| compound | symmetry | method | remark | top zone-centre optical mode [cm-1] |
|---|---|---|---|---|
| monoclinic MgCd3S4 | C2/m | r2SCAN | without LO-TO splitting | 286 |